Simulation summary

Compound & Space group & Case & Theory & Remark & ⁶⁹Ga principal hyperfine coupling constant (smallest in magnitude) [MHz] & Gallium-69 hyperfine parameter along the principal axis of second-strongest coupling [MHz] & ⁶⁹Ga principal hyperfine coupling constant (largest in magnitude) [MHz] \\
\hline
wurtzite gallium mononitride & P63mc & Fe_Ga–Li_Ga, charge 0, spin 5/2, about C1 symmetry, nucleus: Ga with 4 N at 1.94 to 1.95 Å, 3.21 Å from the atom with the most spin & HSE & the ground state is unsure; may be spin-contaminated; the isotropic part lacks core polarization & 17.9 & 18.4 & 23.3 \\